Simulation summary

r2SCAN+D4 predicts that GaCuCl$_{4}$ (P$\bar{4}$2c) has a net magnetization of 0.00 Bohr magnetons per atom.
r2SCAN+rVV10 predicts that GeSi$_{5}$ (Pmma) has a net magnetization of 0.00 Bohr magnetons per atom.
r²SCAN predicts that BaTi2O5 (Cmcm) has a net magnetization of 0.00 Bohr magnetons per atom.
r²SCAN gives Nd$_{4}$Sr$_{12}$O$_{15}$ (Im$\bar{3}$m) (remark: 4f moments left out) a net magnetization of 0.00 Bohr magnetons per atom.
r²SCAN predicts that MoVO$_{5}$F (Pc) has a net magnetization of 0.00 Bohr magnetons per atom.
r²SCAN gives ferroelectric LiNbO3 (R3c) a net magnetization of 0.00 Bohr magnetons per atom.
r²SCAN predicts that LiBe4V3N8 (P-4) has a net magnetization of 0.00 Bohr magnetons per atom.
r²SCAN predicts that WCs$_{2}$O$_{2}$Cl$_{4}$ (Imm2) has a net magnetization of 0.00 Bohr magnetons per atom.
r²SCAN gives MoSBr (F$\bar{4}$3m) a net magnetization of 0.00 Bohr magnetons per atom.
r²SCAN gives Mg$_{2}$Si$_{5}$O$_{12}$ (Pmma) a net magnetization of 0.00 Bohr magnetons per atom.
r²SCAN predicts that ReMo$_{3}$K$_{2}$O$_{12}$ (R$\bar{3}$m) has a net magnetization of 0.00 Bohr magnetons per atom.
r2SCAN+rVV10 gives InZnAc (P6$_{3}$mc) a net magnetization of 0.00 Bohr magnetons per atom.